Simulation summary

GLLB-SC gives Sr2FeH6 (Fm-3m) a computed excess of the least direct gap over the band gap in GLLB-SC of 0.05 eV.
GLLB-SC gives Na2Ca5I12 (C2/m) a computed excess of the least direct gap over the band gap in GLLB-SC of 0.01 eV.
GLLB-SC gives Rb2HfSe3 (C2/c) a computed excess of the least direct gap over the band gap in GLLB-SC of 0.00 eV.
GLLB-SC gives CsPt2S3 (R-3m) a computed excess of the least direct gap over the band gap in GLLB-SC of 0.03 eV.
GLLB-SC gives CsTaB2O6 (Cm) a computed excess of the least direct gap over the band gap in GLLB-SC of 0.34 eV.
GLLB-SC predicts that Na2TlAgF6 (R3) has a computed excess of the least direct gap over the band gap in GLLB-SC of 0.04 eV.
GLLB-SC predicts that Ge(NH2)2 (Cmc2_1) has a computed excess of the least direct gap over the band gap in GLLB-SC of 0.13 eV.
GLLB-SC gives Sr2SnB6S12 (Cc) a computed excess of the least direct gap over the band gap in GLLB-SC of 0.00 eV.
GLLB-SC gives TaNS (Pmmn) a computed excess of the least direct gap over the band gap in GLLB-SC of 0.11 eV.
GLLB-SC gives KIrTe2 (P-3m1) a computed excess of the least direct gap over the band gap in GLLB-SC of 0.26 eV.
GLLB-SC gives dolomite-type BaTi(BO3)2 (R-3) a computed excess of the least direct gap over the band gap in GLLB-SC of 0.00 eV.